[r2SCAN molecular dynamics] Mo(110) with 0.5 ML O in threefold hollows, (2×1), one impact of a neutral 25 eV Ar atom, incident along the normal, aimed at a point 0.1 Å from the middle of the widest gap between the top atoms, on a line that passes 1.57 Å from Mo 0.1 Å below the top and 1.60 Å from Mo 0.1 Å below the top, slab at 0 K, at maximum force on the projectile (remark: one trajectory, not a mean): force on the incident particle = 21.8 eV/Å, separation between the projectile and its nearest Mo neighbour = 1.83 Å, projectile depth below the topmost host atom (negative if above) = -0.74 Å, E_kin,proj = 9.59 eV
[r2SCAN molecular dynamics] (2×1)-reconstructed silicon (100) surface with one bromine atom bonded to each dimer atom, one impact of a neutral 25 eV Ne atom, normal incidence, impact parameter 0.93 Å to Br (2.1 Å above the top) and 0.70 Å to Si (at the top), slab at 0 K, at the instant of peak force on the projectile (remark: one trajectory, not a mean): force on the incident particle = 37.0 eV/Å, separation between the projectile and its nearest Br neighbour = 1.46 Å, projectile depth below the topmost host atom (negative if above) = -3.07 Å, E_kin,proj = 11.21 eV
[r2SCAN molecular dynamics] WSe2 (monolayer), one impact of a neutral 25 eV H atom, incident along the normal, aimed at a point 0.1 Å from the highest W atom, on a line that passes 1.84 Å from Se at the top and 1.87 Å from Se at the top, slab at 0 K, at the moment of the greatest force on the projectile (remark: one trajectory, not a mean): force on the incident particle = 117.4 eV/Å, separation between the projectile and its nearest W neighbour = 0.82 Å, projectile depth below the topmost host atom (negative if above) = 0.85 Å, E_kin,proj = 0.47 eV